We ran rev-vdW-DF2 on an ordered monolayer of the carboxylic acid C12H24O3 (R-COOH → RCOO* + H*, R = 11-hydroxyundecyl, H* on a surface anion) on bare m-WO3(001) surface (remark: not checked against measurements; a small difference, which magnifies errors; at one density or more, protons moved, so the layer isn't quite the equation's product) and found that its differential reaction energy per molecule from 1.84 to 3.69 molecules/nm² (negative = favorable) is -2.3 eV. We ran BEEF-vdW on rev-vdW-DF2 geometries on an ordered monolayer of the aminosilane C10H17NSi (O-H* + R-SiMe2(NMe2) → O-SiMe2R* + HNMe2, R = phenyl) on OH-terminated α-Al2O3(0001) with a bridging OH density of 15.3 nm⁻² (remark: not checked against measurements; a small difference, which magnifies errors) and found that its differential reaction energy per molecule from 2.04 to 2.56 molecules/nm² (negative = favorable) is 1.8 eV.